Computed values

At the r2SCAN level, CaAuInGa (C2/m) shows a V/N of 21.6 Å^3/atom.

According to TASK, Mg3Zn2O5 (I4/mmm) (shear strain of +5.4% between the [001] and [100] directions) has a calculated Eg (direct) of 4.739 eV.

According to rev-vdW-DF2, SnPtS4 (P-3m1) (+4.5% uniaxial strain along [1-100]) has a V/N of 20.9 Å^3/atom.

At the r2SCAN level, ZnMoN2 (P63mc) (+3% biaxial strain in the (10-10) plane) shows a c of 11.75 Å, a crystal density of 7.171 g cm⁻³, an average nearest-neighbor distance ⟨dNN⟩ of 2.020 Å, a smallest first-neighbour distance of zinc of 1.938 Å, a d_max from Zn to its first coordination shell of 2.187 Å and an out-of-plane strain ε⊥ for the (10-10) orientation of -1.567 %.